Simulation summary

Task: estimate the r2SCAN+rVV10 result for a free-standing (101) film of 6 cation layers cut from polar orthorhombic (Pca21) Hf0.5Zr0.5O2 (polar axis c, Hf and Zr in alternate planes, 1×2 cell, with 1 × (O²⁻ added on the positive face and O²⁻ taken off on the negative face) per 74 Å² cell) (remark: not checked against measurements).
Answer: surface stress component perpendicular to the 5.04 Å axis (positive in tension) 4.60 N/m and shear surface stress along the 5.04 Å cell edge (absolute value) 0.25 N/m